crystal & space group & case & theory & remark & result \\
\hline
N on O's site in amorphous Ga-Zn oxide (Ga:Zn = 1:5) & - & at an O site originally bonded to Zn at 1.90 Å, Zn at 1.95 Å, Zn at 1.99 Å, Zn at 2.06 Å, Fermi level at the conduction band minimum, against ½N2 and ½O2 & DD-PBE0 & a learned potential made the glass; not checked against measurements, and a related check on crystals missed; one site in one model & formation energy at charge +1 6.55 eV; formation energy at charge -1 3.11 eV \\
gaseous WOCl4(NCMe)⁺ & - & doublet, cation of: (acetonitrile)tetrachlorooxotungsten & ωB97X-D3(BJ) & - & distance between the tungsten and oxygen atoms 1.659 Å; smallest tungsten–chlorine internuclear separation (central atom to ligand) 2.217 Å; longest W–Cl distance from the central atom to a ligand 2.408 Å; distance between the tungsten and nitrogen atoms 2.350 Å; narrowest Cl–W–Cl angle 63 deg; widest Cl–W–Cl angle 152 deg \\
clean C54-TiSi₂(001) slab & - & surface Ti atom (bonded to 8 Si, and to Cl of the adsorbate; 0.1 Å above the adsorbate-free surface's top heavy atom; one of 3 alike) beside intact adsorbed BCl3, coverage 0.64 per nm² & r2SCAN ΔSCF on r2SCAN+rVV10 geometries & its lab check passed, but had no case like this; the thin slab distorts; the surface is metastable, as it has a lower form & titanium 2p3/2 core-electron binding energy shift (ΔCEBE) from the same level in the substrate 0.67 eV; initial-state contribution to the substrate-referenced titanium 2p3/2 binding-energy shift 1.03 eV; final-state (screening) contribution to the Ti 2p3/2 binding energy shift from the substrate line -0.36 eV \\
the reaction Mo((CH3)3CN)(N(CH3)2)* → Mo((CH3)3CN)* + N(CH3)2* on Si-terminated Mo5Si3(110) & - & - & harmonic transition-state theory on optB88-vdW//rev-vdW-DF2 & the same calculation in rev-vdW-DF2 missed its lab check on barriers; the barrier may be too low, as DFT didn't follow the whole path & log10 of the reverse rate constant in s⁻¹ at 300 °C, per site at unit coverages 4.7 \\
clean Ru(0001) & - & reaction Hf(MeCp)2Me(OMe) → Hf(MeCp)2(OMe)* + Me* (Hf(MeCp)2Me(OMe) = methoxo(methyl)bis(methylcyclopentadienyl)hafnium) at a full inhibitor layer of acetic acid (bound by AcOH → C2H3O2* + ½ H2; 7.6 per nm²), 1.57 nm² cell & optB88-vdW//r2SCAN+rVV10 & not checked against measurements; a surface atom is drawn up, over an unknown barrier; from a constrained structure, not a true saddle & transition-state level, with the zero of energy at the separated reactants 4.39 eV; activation barrier from the adsorbed state 5.18 eV; shift of the transition-state energy by the inhibitor, inhibited less uninhibited surface, each at its best site 5.69 eV \\
clean GaAs(110) & - & reaction Zn(CH3)2(g) → ZnCH3* + CH3* (dissociative adsorption; ZnCH3 goes to the As atom and CH3 to the Ga atom) at two bonded surface atoms (bare Ga and bare As), 1.35 nm² cell & RPBE//r2SCAN+rVV10 & r2SCAN+rVV10 missed its lab check on barriers; a barrierless path may exist; a lower path may exist & activation energy from the adsorbed state 0.06 eV; ΔE‡ measured from the infinitely separated reactants 0.44 eV; reverse activation energy 0.78 eV; max(Ej − Ei) over all states i and later states j of the reaction path 0.44 eV \\
Al/Ni-terminated NiAl(110) with one Ni atom 2.1 Å below the surface replaced by Ti & - & - & r2SCAN+rVV10 on rescaled rev-vdW-DF2 geometries & the same calculation in rev-vdW-DF2 missed its lab check on pure metals & Ti_Ni defect formation energy (μ_Ti from solid Ti, μ_Ni from ferromagnetic bulk Ni) 1.49 eV; segregation energy relative to the equivalent site 4.2 Å below the surface (negative if this site is favored) -0.28 eV \\
N/Ti-terminated TiN(100) with adsorbed cyclo-CCHCHCHCH & - & - & rev-vdW-DF2 & - & minimum bond length from adsorbed-species carbon to surface titanium 2.14 Å; longest C–C bond in the adsorbed species 1.44 Å; largest C-H bond length inside the adsorbate 1.10 Å \\
monoclinic (P21/c) ZrO2 with La on 3.12% of the cation sites, Ga on 3.12% of the cation sites and compensating vacancies on 1.56% of the O sites & - & stress-free, one quasi-random Zr30LaGaO63 cell & r2SCAN meta-GGA & not checked against measurements & mean electronic dielectric constant 4.81 \\
two-atom system of uncharged Mg and Ru in free space & - & lowest electronic state found, relative to the separate atoms & scalar-relativistic PBE0 & not checked against measurements & potential energy of interaction with the atoms 1.1 Å apart 57.92 eV; potential energy of interaction with the atoms 1.2 Å apart 37.15 eV; potential energy of interaction with the atoms 1.3 Å apart 24.30 eV; potential energy of interaction with the atoms 1.4 Å apart 15.93 eV; potential energy of interaction with the atoms 1.5 Å apart 10.27 eV; potential energy of interaction with the atoms 1.6 Å apart 6.566 eV \\
insertion channel of the gas-phase SiCl₂ + Al(CH₃)₂Cl reaction leading to Al(SiCl₂CH₃)(CH₃)Cl & - & - & ωB97X-D3(BJ) & - & Hirshfeld charge of the aluminum atom in the product 0.47 e; Hirshfeld charge of the silicon atom in the product 0.21 e \\
aqueous-phase scission of the Si-C linkage by F⁻ in the Si(CH₃)₂(OH)-CH₃ cluster representing a low-κ organosilicate dielectric & - & 3 further explicit waters, etchant at 1 mol/L, direct path with no adduct & DLPNO-CCSD(T)/CBS//B3LYP-D4 plus ωB97M-V/SMD solvation & this method missed its lab check & ΔG‡(25 °C, largest rise from reactants or any earlier minimum) 173.9 kJ/mol; log10 of the pseudo-first-order Eyring rate constant per bond in s⁻¹ at 25 °C and 1 mol/L etchant -17.7 \\
acid-mediated (H₃O⁺) hydrolytic rupture of the Si–O bond in the oxidized-SiGe model compound Si(OH)₃-OGe(OH)₃ in water & - & 3 further explicit waters, etchant at 1 mol/L, associative path & r2SCAN-D4/SMD//B3LYP-D4 & this method missed its lab check; the change with temperature is unreliable; probably too high, as the hydronium must stay beside the bond & log10 of the pseudo-first-order Eyring rate constant per bond in s⁻¹ at 80 °C and 1 mol/L etchant -0.8; log10 of the pseudo-first-order Eyring rate constant per bond in s⁻¹ at 160 °C and 1 mol/L etchant -0.5 \\
Si₃N₄(0001) (β phase) covered by NH₂ at 6.0 per nm² and NH at 6.0 per nm² & - & etch step (*N)2(*NH)SiF + H2O(g) → (*N)(*NH)SiF(OH) + *NH (H2O breaking the Si-N back bond (to *N)), 1.50 nm² cell & HSE06-D3(BJ)//r2SCAN+rVV10 & not checked against measurements & reactant adsorption energy before reaction (negative means binding) -0.41 eV; reaction energy from the separated reactants to the product 0.45 eV; reaction energy relative to the separated reactants, at the most favorable site found -0.04 eV \\
Ta & Im-3m & jump of one solute Rh atom into a neighboring Ta vacancy, 2.86 Å jump with fractional vector 0.5, 0.5, 0.5 & LAK + a wind-force scattering model & the same calculation in r2SCAN missed its lab check; its sign is often wrong in transition metals & K (= Z*w·ρ, j ∥ jump direction, negative along the electron flow) 45 μΩ-cm \\
O vacancy with one H inside, in amorphous InZnO (cation ratio In:Zn = 1:1) & - & mean over sites, Fermi level at the conduction band minimum, against ½O2 and ½H2 & HISS & a learned potential made the glass; not checked against measurements & formation energy at charge +1 3.20 eV \\
dissociative electron capture by gaseous Co(C₂H₄)₂ to form the Co(C₂H₄)⁻ anion and neutral C₂H₄ & - & - & PBE0-D3(BJ)//ωB97X-D3(BJ) & not checked against measurements; a ground state's spin is unsure & reaction threshold energy from thermochemistry at 0 K 1.33 eV \\
B_W in W(110) (site depth 4.4 Å) & - & B relaxes off the site & BEEF-vdW on rescaled rev-vdW-DF2 geometries & the same calculation in rev-vdW-DF2 missed its lab check on pure metals & ΔE_sub (B from BH₃(g) − 3/2 H₂(g), W to W(s)) 1.77 eV \\
gas-phase reaction Rh(acac)(cod) → Rh(cod) + acac & - & acac: acetylacetonato, cod: 1,5-cyclooctadiene & ωB97M-V//PBE0-D3(BJ) & not checked against measurements & BDE at 298 K 417.1 kJ/mol; ΔG (298 K, 1 bar) 349 kJ/mol; ΔG (500 K, 1 bar) 302 kJ/mol; ΔG (700 K, 1 bar) 254 kJ/mol \\
Sn in place of one Si atom in the top plane of the Ru/Si-terminated CsCl-type RuSi(110) surface & - & - & RPBE on rescaled rev-vdW-DF2 geometries & the same calculation in rev-vdW-DF2 missed its lab check on pure metals & substitutional defect formation energy with chemical potentials from solid α-Sn and solid Si -0.19 eV; segregation energy relative to the equivalent site 4.2 Å below the surface (negative if this site is favored) -2.51 eV \\
a-HfO₂ with a surface OH coverage of 6.7 per nm² & - & reaction O-H* + HfCp(NMe2)3 → O-Hf(C5H5)(NMe2)2* + HNMe2 (HfCp(NMe2)3 = (cyclopentadienyl)tris(dimethylamido)hafnium) at a full inhibitor layer of iodoethane (bound by EtI → C2H5* + I*; 1.7 per nm²), 1.19 nm² cell & r2SCAN+rVV10 & not checked against measurements; from a constrained structure, not a true saddle; one patch of a glass that a learned potential made & transition-state level, with the zero of energy at the separated reactants -0.27 eV; activation barrier from the adsorbed state 0.78 eV; shift of the transition-state energy by the inhibitor, inhibited less uninhibited surface, each at its best site 1.46 eV \\
reaction SiH3* → SiH2* + H* on Si-terminated ZrSi2(021) (axes c < a < b) & - & - & RPBE//rev-vdW-DF2 & - & activation barrier relative to the adsorbed reactant 0.56 eV \\
Ga-substituted Si₃Ge (P-4m2, 3.12% of Ge atoms replaced, dopant density 3.8×10²⁰ cm⁻³) & - & ordered alloy, periodic array of neutral dopants, at the undoped r2SCAN lattice, no spin-orbit coupling & TASK on r2SCAN geometries & the same calculation in HSE06 missed its lab check & theoretical carrier-induced bandgap shift at matched hole density (undoped host, uniform neutralising background) 0.008 eV; Drude effective mass of the pure host with as many valence-band holes on a homogeneous negative background 0.295 mₑ; unscreened ħω_p (undoped host, same hole concentration in jellium) 1.33 eV \\
the antiphase boundary on (0 0 1) with displacement vector 1/2[1 0 0] in fluorite AuAl2 & - & - & r2SCAN + Landauer transport & this method missed its lab check on pure metals' clean boundaries & resistance–area product (RA) 0.604 fΩ m²; 1 − T̄ (T̄ = mean electron transmission probability) 30.7 %; Landauer conductance per unit area 0.5076 ×10¹⁵ S/m² \\
interstitial O₂ in a-InGaZnO with In:Ga:Zn = 3:1:1 & - & charge 0, as a triplet O2 molecule, with O bonded to no metal, and O bonded to no metal & r2SCAN meta-GGA & a learned potential made the glass & r(O–O) 1.210 Å; highest harmonic wavenumber of the defect with the host atoms frozen 1537 1/cm; average net Bader charge on that O -0.07 e \\
amorphous In-Ga oxide (In:Ga = 1:1) & - & metal with a share of the trapped electrons at interstitial H (charge -1; with two electrons trapped on metals) & HSE06 ΔSCF on r2SCAN geometries & not checked against measurements; a learned potential made the glass; some sites may ionize in a larger cell; most sites include a lasting rearrangement of the glass; most sites are probably less stable than at charge +1 & 1-standard-deviation spread of the Ga 2p XPS chemical shift over the 6 sites at which that atom is gallium 0.37 eV \\
α-cristobalite SiO2(101) with 4.9 single silanols per nm² & - & etch step (*O)3Sn(OH) + HF(g) → (*O)3SnF + H2O(g) (HF replacing OH; Sn in place of the reacting Si atom), 1.63 nm² cell & r2SCAN+rVV10 & - & HOMO level of the slab before the etch step (E_vac = 0) -8.28 eV; E_LUMO (slab, before reaction, vs. vacuum) -3.25 eV; position of the slab's highest occupied electronic level after the step and loss of any gaseous product (vacuum level set to zero) -8.27 eV; lowest unoccupied energy level of the slab relative to vacuum after the reaction step and removal of any gaseous product -3.30 eV \\
gas-phase reaction ZrF4(SMe2) → ZrF4 + Me2S & - & - & PBE0-D3(BJ) & - & length of the Zr-S bond to the dissociating ligand before dissociation 2.852 Å; total bond order to the leaving ligand (Wiberg-Mayer analysis) 0.30; reciprocal of the compliance constant of the bond that breaks 51 N/m; QTAIM charge of the leaving ligand in the reactant 0.10 e; vertical bond dissociation energy, electronic energy only 93 kJ/mol \\
dissociative electron capture by gaseous GeClBr₃ to give GeBr₃ + Cl⁻ & - & - & ωB97M-V//ωB97X-D3(BJ) & not checked against measurements & reaction threshold energy from thermochemistry at 0 K 0.05 eV \\
Ir–CF₃C(O)CC(CF₃)O bond cleavage in adsorbed Ir(CF₃C(O)CC(CF₃)O) on Ir(211), with both fragments staying adsorbed & - & - & rev-vdW-DF2 & this method puts whole depositions too far uphill & surface reaction energy ΔE, each adsorbate in its own cell -0.05 eV \\
alpha-AlF₃ (01-12), 5-fold coordinated site & - & ligand transfer F* + SiCl4 → Cl* + SiFCl3, which hands Cl to a top Al atom (originally bonded to 5 F), 1.92 nm² cell & RPBE//r2SCAN+rVV10 & not checked against measurements & reactant adsorption energy before reaction (negative means binding) 0.39 eV; final-state energy before desorption, relative to the separated reactants 0.95 eV \\
gas-phase dissociative electron attachment e⁻ + Si(nPr)(OMe)3 → Si(OMe)3 + nPr⁻ & - & - & B2GP-PLYP-D3(BJ)//ωB97X-D3(BJ) & not checked against measurements & reaction threshold energy from thermochemistry at 0 K 4.05 eV \\